Calculated properties

PET-OMat-S+D3(BJ) (machine-learned potential) gives monoclinic InBAlN3 (space group P2_1, No. 4) (remark: without LO-TO splitting) a highest zone-center phonon of 898 cm-1.